{"formula": "H-covered Ge(001)-2×1", "case": "reaction SiHCl3(g) + H* → SiHCl2* + HCl(g) (exchange with a surface group; the molecule's Si atom gives one of its own H atoms to the leaving group, and takes the surface's) at a surface Sn atom next to Ge, 2.56 nm² cell", "xc": "r2SCAN+rVV10", "length of the new Si-Sn bond in the product [Å]": 2.58, "length of the new Si-H bond in the product [Å]": 1.48}